Crystal, Symmetry, Case, Functional, Remark, Result
Ca₂Pt₂In, C2/c, +1.5% biaxial (100) strain at constant perpendicular cell length, r2SCAN+SOC, -, density of states within about 0.2 eV of the Fermi level 0.347 states/eV per atom
A15 Mo₃Pt, Pm3̄n, -, r2SCAN, -, density of states within about 0.2 eV of the Fermi level 0.882 states/eV per atom
Fe2PtAl3, P4/mmm, -, PBEsol, -, density of states within about 0.2 eV of the Fermi level 0.728 states/eV per atom; spin polarisation near the Fermi level -42.72 %; shear modulus (Hill average) 85.10 GPa; Young's modulus (Hill average) 223.2 GPa; elastic constant C11 245.8 GPa; elastic constant C12 188.6 GPa
Zr₂Mn₃In, R3̄m, at p = 5 GPa, optB88-vdW, -, density of states within about 0.2 eV of the Fermi level 1.099 states/eV per atom
ordered Sc₂Al₀.₅In₀.₅Si₂, P4/m, strained +6.75% in shear between [110] and [001], r2SCAN, -, density of states within about 0.2 eV of the Fermi level 0.347 states/eV per atom; energy relative to the unstrained cell 23.23 meV/atom; shear stress 6.112 GPa
PdCuZn₄, C2/m, -, PBEsol, -, density of states within about 0.2 eV of the Fermi level 0.278 states/eV per atom
Hf₂Zr₂Al₃, P6/mmm, +2% biaxial (0001) strain at constant perpendicular cell length, PBEsol, -, "density of states within about 0.2 eV of the Fermi level 0.520 states/eV per atom; energy relative to the unstrained cell 12.19 meV/atom; mean in-plane stress, positive in tension 5.163 GPa"
ZrW3CrN5, R3m, -, PBEsol, doubtful: the cell's symmetry or starting geometry may have kept it from a lower structure, density of states within about 0.2 eV of the Fermi level 0.516 states/eV per atom; spin polarisation near the Fermi level 7.11 %; largest spin moment on one atom 2.445 μB
Ta4O5, I4/m, -, r2SCAN, -, density of states within about 0.2 eV of the Fermi level 0.298 states/eV per atom
ordered Zr₀.₅Ti₀.₅SeTe, P3m1, at p = 4.5 GPa, r2SCAN+D3(BJ), -, density of states within about 0.2 eV of the Fermi level 0.302 states/eV per atom
PdGaSn, P4mm, at p = 4 GPa, PBEsol, -, density of states within about 0.2 eV of the Fermi level 0.447 states/eV per atom
Ag (elemental silver), Fm3̄m, "(111) biaxial strain, ε = +1.5%", PBEsol, -, density of states within about 0.2 eV of the Fermi level 0.265 states/eV per atom; mean Fermi velocity 14.12 10⁵ m/s